{"compound": "aqueous species Al(HO2)(H2O)5²⁺", "system": "octahedral, singlet, ligand bound by 1 O, protonated at O; ligand, in any protonation state: peroxide", "method": "B3LYP-D4/C-PCM with no outer waters", "largest harmonic vibrational wave number ν̃ [1/cm]": 3810}
{"compound": "aqueous species Ru(NH3)3(H2O)3²⁺", "system": "six-coordinate octahedral, total spin 0", "method": "B3LYP-D4/C-PCM with no outer waters", "largest harmonic vibrational wave number ν̃ [1/cm]": 3816}
{"compound": "aqueous [Fe(HS)(H2O)5]²⁺", "system": "octahedral, sextet; ligand, in any protonation state: sulfide", "method": "B3LYP-D4/C-PCM with no outer waters", "largest harmonic vibrational wave number ν̃ [1/cm]": 3819}
{"compound": "monocation [La(OH)2(H2O)5]⁺ in water solution", "system": "distorted pentagonal bipyramidal, singlet", "method": "B3LYP-D4/C-PCM with no outer waters", "largest harmonic vibrational wave number ν̃ [1/cm]": 3873}
{"compound": "[Cu(C3H2O4)(H2O)2]⁻ in aqueous solution", "system": "T-shaped, singlet, ligand bound by 1 carboxyl O; ligand, in any protonation state: malonate", "method": "B3LYP-D4/C-PCM with no outer waters", "largest harmonic vibrational wave number ν̃ [1/cm]": 3817}
{"compound": "[NbO(C5H7O2)(OH)2(H2O)] dissolved in water", "system": "distorted octahedral, singlet, ligand bound by 2 carbonyl O; ligand, in any protonation state: acetylacetonate", "method": "B3LYP-D4/C-PCM with no outer waters", "largest harmonic vibrational wave number ν̃ [1/cm]": 3828}
{"compound": "aqueous [MoO2(O2)(OH)]⁻", "system": "roughly trigonal bipyramidal, singlet, ligand bound by 2 O; ligand, in any protonation state: peroxide", "method": "B3LYP-D4/C-PCM with no outer waters", "largest harmonic vibrational wave number ν̃ [1/cm]": 3786}
{"compound": "[MoF6]⁻ in aqueous solution", "system": "S = 1/2 state in an octahedral environment", "method": "B3LYP-D4/C-PCM with no outer waters", "largest harmonic vibrational wave number ν̃ [1/cm]": 658}
{"compound": "monocation [Fe(CH3N5)2(OH)2(H2O)2]⁺ in water solution", "system": "distorted octahedral, sextet, ligand bound by 2 ring N, protonated at ring N ×2; ligand, in any protonation state: 5-aminotetrazolate", "method": "B3LYP-D4/C-PCM with no outer waters", "largest harmonic vibrational wave number ν̃ [1/cm]": 3820}
{"compound": "[Cu(C2H5O7P2)(OH)(H2O)2]²⁻ in aqueous solution", "system": "square pyramidal, doublet, ligand bound by 2 phosphoryl O, protonated at alcohol O and phosphoryl O; ligand, in any protonation state: 1-hydroxyethane-1,1-diphosphonate", "method": "B3LYP-D4/C-PCM with no outer waters", "largest harmonic vibrational wave number ν̃ [1/cm]": 3830}
{"compound": "aqueous [CuF2]⁻", "system": "linear, singlet", "method": "B3LYP-D4/C-PCM with no outer waters", "largest harmonic vibrational wave number ν̃ [1/cm]": 556}
{"compound": "aqueous C2H2N3⁻", "system": "singlet; ligand, in any protonation state: 1,2,3-triazole", "method": "B3LYP-D4/C-PCM with no outer waters", "largest harmonic vibrational wave number ν̃ [1/cm]": 3245}
{"compound": "[PtCl(OH)4(H2O)]⁻ in aqueous solution", "system": "six-coordinate octahedral, total spin 0", "method": "B3LYP-D4/C-PCM with no outer waters", "largest harmonic vibrational wave number ν̃ [1/cm]": 3781}
{"compound": "[Ru(P2O7)(H2O)4]⁻ in aqueous solution", "system": "octahedral, doublet, ligand bound by 2 phosphoryl O; ligand, in any protonation state: pyrophosphate", "method": "B3LYP-D4/C-PCM with no outer waters", "largest harmonic vibrational wave number ν̃ [1/cm]": 3793}
{"compound": "aqueous species Cd(H2O)7²⁺", "system": "capped trigonal prismatic, singlet", "method": "B3LYP-D4/C-PCM with no outer waters", "largest harmonic vibrational wave number ν̃ [1/cm]": 3836}
{"compound": "[WO2(HPO4)(OH)2(H2O)]²⁻ in aqueous solution", "system": "distorted octahedral, singlet, ligand bound by 1 phosphoryl O, protonated at phosphoryl O; ligand, in any protonation state: phosphate", "method": "B3LYP-D4/C-PCM with no outer waters", "largest harmonic vibrational wave number ν̃ [1/cm]": 3802}